DFT results

At the r²SCAN+rVV10 level, rhombohedral CsGaAl2Cl8 (R-3) shows a Bader volume averaged over Cs sites of 37.1 Å³, a Bader volume averaged over Ga sites of 24.4 Å³, a Bader volume averaged over Al sites of 4.5 Å³ and a Bader volume averaged over Cl sites of 34.4 Å³. At the DFT (r2SCAN) level, tetragonal Ta4Ir5 (I4/mmm) shows a Bader volume averaged over Ta sites of 13.7 Å³ and a Bader volume averaged over Ir sites of 17.4 Å³. At the DFT (r2SCAN) level, hexagonal PdCu6Zn (P-6m2) shows a Bader volume averaged over Pd sites of 15.6 Å³, a Bader volume averaged over Cu sites of 11.6 Å³ and a Bader volume averaged over Zn sites of 11.9 Å³. At the DFT (r2SCAN) level, tetragonal La2ScRh4Si3 (P-4m2) shows a Bader volume averaged over La sites of 20.6 Å³, a Bader volume averaged over Sc sites of 10.8 Å³, a Bader volume averaged over Rh sites of 21.1 Å³ and a Bader volume averaged over Si sites of 15.7 Å³. According to DFT (r2SCAN), NiSn2 (Cmce) has a Bader volume averaged over Ni sites of 14.5 Å³ and a Bader volume averaged over Sn sites of 22.0 Å³. According to DFT (r2SCAN), rhombohedral Ba3Pd2 (R-3) has a Bader volume averaged over Ba sites of 34.6 Å³ and a Bader volume averaged over Pd sites of 37.3 Å³. According to DFT (r2SCAN), PdPtCu2 (Cmmm) has a Bader volume averaged over Pd sites of 15.2 Å³, a Bader volume averaged over Pt sites of 17.3 Å³ and a Bader volume averaged over Cu sites of 10.5 Å³. At the r²SCAN+rVV10 level, triclinic C34H32Cl4CuN6O2 (P-1) shows a Bader volume averaged over N sites of 11.2 Å³, a Bader volume averaged over H sites of 6.3 Å³, a Bader volume averaged over Cu sites of 12.2 Å³, a Bader volume averaged over C sites of 10.4 Å³, a Bader volume averaged over O sites of 12.8 Å³ and a Bader volume averaged over Cl sites of 32.1 Å³. According to DFT (r2SCAN), cubic BaZn4Sn12 (Im-3) has a Bader volume averaged over Ba sites of 28.4 Å³, a Bader volume averaged over Zn sites of 18.2 Å³ and a Bader volume averaged over Sn sites of 29.1 Å³. At the DFT (r2SCAN) level, rhombohedral ScAlCO (R-3m) shows a Bader volume averaged over Sc sites of 8.8 Å³, a Bader volume averaged over Al sites of 4.2 Å³, a Bader volume averaged over C sites of 19.4 Å³ and a Bader volume averaged over O sites of 14.0 Å³. According to r²SCAN+rVV10, monoclinic C12H11NO3 (Pc) has a Bader volume averaged over C sites of 10.3 Å³, a Bader volume averaged over H sites of 5.7 Å³, a Bader volume averaged over O sites of 16.8 Å³ and a Bader volume averaged over N sites of 13.4 Å³. At the DFT (r2SCAN) level, cubic Ta2VRu (Fm-3m) shows a Bader volume averaged over Ta sites of 15.4 Å³, a Bader volume averaged over V sites of 11.9 Å³ and a Bader volume averaged over Ru sites of 19.8 Å³. At the r²SCAN+U level, orthorhombic Ba2CoF6 (Cmce) shows a Bader volume averaged over Ba sites of 23.4 Å³, a Bader volume averaged over Co sites of 9.3 Å³ and a Bader volume averaged over F sites of 15.7 Å³. According to DFT (r2SCAN), monoclinic TaPt3 (P21/m) has a Bader volume averaged over Ta sites of 11.8 Å³ and a Bader volume averaged over Pt sites of 16.9 Å³. According to r²SCAN+rVV10, rhombohedral CsEuS2 (R-3m) has a Bader volume averaged over Cs sites of 36.5 Å³, a Bader volume averaged over Eu sites of 18.2 Å³ and a Bader volume averaged over S sites of 33.3 Å³. According to DFT (r2SCAN), rhombohedral Tl3La(BO3)4 (R32) has a Bader volume averaged over Tl sites of 15.5 Å³, a Bader volume averaged over La sites of 19.2 Å³, a Bader volume averaged over B sites of 1.6 Å³ and a Bader volume averaged over O sites of 14.7 Å³. According to DFT (r2SCAN), tetragonal CrNi3Pt12 (P4/mmm) has a Bader volume averaged over Cr sites of 9.3 Å³, a Bader volume averaged over Ni sites of 9.9 Å³ and a Bader volume averaged over Pt sites of 16.0 Å³. According to DFT (r2SCAN), orthorhombic SrZn7Al5 (Imm2) has a Bader volume averaged over Sr sites of 18.0 Å³, a Bader volume averaged over Zn sites of 18.4 Å³ and a Bader volume averaged over Al sites of 14.8 Å³. According to DFT (r2SCAN), cubic Sc4Ir7Ga6 (Im-3m) has a Bader volume averaged over Sc sites of 10.3 Å³, a Bader volume averaged over Ir sites of 20.9 Å³ and a Bader volume averaged over Ga sites of 13.9 Å³. According to DFT (r2SCAN), Ca2LaZn9 (R-3m) has a Bader volume averaged over Ca sites of 14.2 Å³, a Bader volume averaged over La sites of 23.3 Å³ and a Bader volume averaged over Zn sites of 19.1 Å³. At the r²SCAN+U+rVV10 level, rhombohedral RbMnBrCl2 (R-3m) shows a Bader volume averaged over Rb sites of 29.7 Å³, a Bader volume averaged over Mn sites of 11.1 Å³, a Bader volume averaged over Br sites of 35.3 Å³ and a Bader volume averaged over Cl sites of 32.1 Å³. At the DFT (r2SCAN) level, SrMg4Ag (Pmma) shows a Bader volume averaged over Sr sites of 23.5 Å³, a Bader volume averaged over Mg sites of 19.2 Å³ and a Bader volume averaged over Ag sites of 56.1 Å³. At the r²SCAN+U level, monoclinic Na3Ni2OsO6 (C2/m) shows a Bader volume averaged over Na sites of 7.5 Å³, a Bader volume averaged over Ni sites of 9.1 Å³, a Bader volume averaged over Os sites of 10.9 Å³ and a Bader volume averaged over O sites of 12.6 Å³. At the r²SCAN+rVV10 level, La4NiSe3 (P2/c) shows a Bader volume averaged over La sites of 23.7 Å³, a Bader volume averaged over Ni sites of 28.9 Å³ and a Bader volume averaged over Se sites of 32.9 Å³. According to r²SCAN+U+rVV10, trigonal NiSnBr6 (P-31c) has a Bader volume averaged over Ni sites of 11.1 Å³, a Bader volume averaged over Sn sites of 14.5 Å³ and a Bader volume averaged over Br sites of 33.5 Å³. According to r²SCAN+rVV10, monoclinic Cs2CrSe2S (C2/c) has a Bader volume averaged over Cs sites of 38.4 Å³, a Bader volume averaged over Cr sites of 10.9 Å³, a Bader volume averaged over Se sites of 34.5 Å³ and a Bader volume averaged over S sites of 38.2 Å³. According to r²SCAN+rVV10, orthorhombic Ga4BiAs3 (Amm2) has a Bader volume averaged over Ga sites of 18.0 Å³, a Bader volume averaged over Bi sites of 35.5 Å³ and a Bader volume averaged over As sites of 29.8 Å³. At the DFT (r2SCAN) level, orthorhombic Ag6AuGe (Amm2) shows a Bader volume averaged over Ag sites of 16.9 Å³, a Bader volume averaged over Au sites of 20.0 Å³ and a Bader volume averaged over Ge sites of 17.2 Å³. According to r²SCAN+U+rVV10, tetragonal WOCl3 (P42/mnm) has a Bader volume averaged over W sites of 11.1 Å³, a Bader volume averaged over O sites of 13.4 Å³ and a Bader volume averaged over Cl sites of 28.7 Å³. At the r²SCAN+rVV10 level, monoclinic Ra2Cu2ThSe5 (C2/m) shows a Bader volume averaged over Ra sites of 30.4 Å³, a Bader volume averaged over Cu sites of 14.9 Å³, a Bader volume averaged over Th sites of 21.6 Å³ and a Bader volume averaged over Se sites of 32.4 Å³. According to DFT (r2SCAN), cubic CoGaGe (F-43m) has a Bader volume averaged over Co sites of 13.2 Å³, a Bader volume averaged over Ga sites of 13.7 Å³ and a Bader volume averaged over Ge sites of 16.7 Å³. According to r²SCAN+rVV10, Hg2SeO2F2 (P2/c) has a Bader volume averaged over Hg sites of 26.1 Å³, a Bader volume averaged over Se sites of 13.5 Å³, a Bader volume averaged over O sites of 13.2 Å³ and a Bader volume averaged over F sites of 14.6 Å³.